Crystal, Symmetry, Theory, Lowest optical vibration at Γ [cm⁻¹], "Highest vibration at Γ, with the longitudinal shift [cm⁻¹]"
AsKTe₂, R3̄m, r²SCAN+rVV10, 64, 194
BO₃Sb, P2₁, r²SCAN+rVV10, 87, 1472
α-HfIN, -, r²SCAN+D4, 42, 669
LiS₂Sb, Cmc2₁, r²SCAN+rVV10, 48, 413